Computed values

wurtzite GaN co-doped with Ca (16.7% of cation sites) and Si (16.7% of cation sites), fully relaxed, single Ga32Ca8Si8N48 SQS, single domain by LDA (remark: not checked against measurements) → 31 component of the piezoelectric stress tensor e -0.49 C/m², 15 component of the piezoelectric stress tensor e -0.34 C/m², piezoelectric stress constant e31,f of a clamped thin film -0.81 C/m²
beta-silicon nitride, As_Si defect, charge +1, atom: Si with 4 N at 1.72 to 1.76 Å, 2.9 Å from the defect by PBEsol ΔSCF on r2SCAN geometries (remark: such values missed their lab check; the frozen core may make Si's shifts 10 to 20% too large) → Si 2p XPS chemical shift relative to the defect-free host 0.61 eV
clean Ru(0001), O atom (in O2Ru; bonded to Ru, and to Ru of the surface) of reacted RuO4 (split into O2Ru (on Ru) and 2 × O (on Ru)), coverage = 0.99/nm2 by PBEsol ΔSCF on r2SCAN+rVV10 geometries (remark: its lab check passed, but had no case like this; other products may be lower) → O 1s BE (vs. E_F, one-point calibration to experiment) 529.91 eV
gallium arsenide, v_As defect, spin state with total moment 0 μB for defect charge +3 and 1 μB for defect charge +2 by HSE06 (remark: one charge is never the lowest (negative U)) → (3+/2+) CTL above the VBM 0.23 eV, (3+/2+) CTL below the CBM 1.12 eV
clean W(110), ordered monolayer of the phosphonic acid C12H27O3P (R-PO(OH)2 → RPO3H* + ½ H2, R = dodecyl) by r2SCAN+rVV10 on rev-vdW-DF2 geometries (remark: not checked against measurements; a small difference, which magnifies errors) → ΔE_rxn per additional molecule for a coverage change from 3.54 to 4.04 nm⁻² (exothermic if negative) -4.4 eV, ΔE_rxn per additional molecule for a coverage change from 4.04 to 4.72 nm⁻² (exothermic if negative) -5.2 eV
amorphous InGaZnO4 (cooled at 3 K/ps), O atom (bonded to 1 In, 1 Ga and 1 Zn; 3.23 Å from the defect) at interstitial H (charge -1; as H on metal; nearest metals Ga at 1.7 Å, Zn at 1.9 Å, Ga at 2.4 Å, Ga at 2.6 Å and Ga at 3.2 Å) by LAK on r2SCAN geometries (remark: such values missed their lab check; a learned potential made the glass; usually not the lowest form at this charge) → ¹⁷O quadrupolar coupling constant C_Q 5.24 MHz
unsupported 8-cation-layer (101) slab cleaved from ferroelectric o-ZrO2 (Pca21), clean slab at +3% equibiaxial strain, polar axis along [001] by r2SCAN+rVV10 (remark: not checked against measurements) → σ_xx of the identically strained bulk (x ∥ 5.21 Å in-plane lattice vector, tensile > 0) 11.00 GPa, σ_yy of the identically strained bulk (in-plane y ⊥ 5.21 Å lattice vector, tensile > 0) 6.55 GPa, magnitude of the in-plane shear stress along the 5.21 Å cell edge in the bulk crystal at the same strain 0.04 GPa
amorphous gallium zinc oxide (2:1 Ga:Zn) with one O replaced by Cl, site: O, original bonds: O–Ga 1.84 Å, O–Ga 1.86 Å, O–Ga 1.87 Å by HSE06 (remark: a learned potential made the glass; not checked against measurements; one site in one model) → energy of reaction of ½Cl2 with the oxygen vacancy of charge 0 to give a filled site of charge +1 (Fermi level at the bottom of the conduction band, negative if energetically favourable) -0.64 eV, energy of reaction of ½Cl2 with the oxygen vacancy of charge +2 to give a filled site of charge +1 (Fermi level at the bottom of the conduction band, negative if energetically favourable) -2.47 eV
a 2-atom Rh cluster on α-cristobalite SiO2(101) with 2.4 OSiMe3 and 2.4 OH per nm², lowest form found, unreacted with the surface by rev-vdW-DF2 (remark: the same calculation in r2SCAN+rVV10 missed its lab check; an atom lies within the surface; may include a change of the surface itself; rests on an intact structure that is metastable against reacting with the surface; the flat form isn't level) → per-atom dissociation energy of the supported cluster into isolated adatoms 0.64 eV, E_detach (one atom to an isolated adatom) 1.29 eV
F_O substitution in the TiN(001)/amorphous HfO2/TiN(001) sandwich containing 5.2 extra O per nm², 1.9 Å from the outermost atomic plane of the electrode at interface 1, coordinated by 1 Hf and 1 Ti, 8.6×10¹³ cm⁻² by r2SCAN (remark: one site in one model; not checked against measurements) → formation energy with E_F at the electrode Fermi level, relative to F2 and O2 molecules -1.05 eV
amorphous mixed oxide of indium, gallium and zinc in the atomic proportions 4:1:1, In atom (neighbours O at 2.06, 2.08, 2.09, 2.23 and 2.24 Å; nearest metal Zn at 3.21 Å; 2.33 Å from the defect) at an O vacancy (charge +2; the missing O was bonded to 2 In, 1 Ga and 1 Zn; nearest metals Ga at 2.3 Å, In at 2.3 Å, In at 2.5 Å, Zn at 2.7 Å and In at 3.6 Å) by r2SCAN (remark: such values missed their lab check, which had only other elements; a learned potential made the glass; includes a lasting rearrangement of the glass) → ¹¹⁵In quadrupolar coupling constant C_Q 290 MHz, electric-field-gradient (EFG) asymmetry η 0.45
few-layer WSe2 (5 layers, AbA BaB AcA CbC BcB stacking order), bottom-up stacking notation, uppercase anions by HSE06 on r2SCAN+rVV10 geometries (remark: not checked against measurements) → valence band maximum at the Γ point with respect to the top-surface vacuum level -5.277 eV, contribution of layer 1 from the bottom to the valence band maximum 2 %, contribution of layer 2 from the bottom to the valence band maximum 12 %, contribution of layer 3 from the bottom to the valence band maximum 34 %, contribution of layer 4 from the bottom to the valence band maximum 41 %, contribution of layer 5 from the bottom to the valence band maximum 12 %
monoclinic (P21/c) Hf0.5Zr0.5O2 with V on 6.25% of the cation sites and N on 3.12% of the anion sites, stress-free, one quasi-random Hf15Zr15V2O62N2 cell by HSE06 (remark: not checked against measurements) → calculated E_g (counting any defect levels) 4.03 eV
hydroxyl-terminated anatase-phase TiO2(001) carrying 4.7 singly coordinated OH groups per nm², after 4.7 OH groups per nm² were each replaced by one Br, A = 1.28 nm² per surface cell by r2SCAN+rVV10 → shift of the vacuum level from the unmodified surface, relative to the potential deep in the slab 0.68 eV
the reaction CCHCCHCO* → CHCCHC* + CO* on Co(0001) by harmonic transition-state theory on r2SCAN+rVV10//rev-vdW-DF2 (remark: the same calculation in rev-vdW-DF2 missed its lab check on barriers) → log10 of the reverse rate constant in s⁻¹ at 300 °C, per site at unit coverages 1.1
baddeleyite-type hafnia, Fe_Hf defect, charge +2, spin 3, about C1 symmetry, nucleus: O with 1 Fe at 1.85 Å and 2 Hf at 2.10 Å, 1.85 Å from the atom with the most spin by DD-PBE0 on HSE06 geometries (remark: a lower, rearranged state exists) → isotropic hyperfine interaction with the oxygen-17 nucleus -2.32 MHz, electron–nuclear dipolar coupling constant T for ¹⁷O (A∥ = A_iso + 2T) 3.07 MHz, oxygen-17 quadrupole coupling constant (QCC) -5.37 MHz, Voronoi atomic spin population ρ 0.005 electrons